Computed values

*CH₃OH → *CH₃O + *H on Ru(0001) predosed with chlorine to 5.9 atoms nm⁻², 1.02 nm² cell by optB88-vdW//rev-vdW-DF2 (remark: the same calculation in rev-vdW-DF2 missed its lab check on clean surfaces' barriers) => activation barrier from the adsorbed reactant 1.03 eV, reverse activation barrier from the separately adsorbed products 0.94 eV, energy of the transition state less that on the clean surface, both relative to the gas 0.03 eV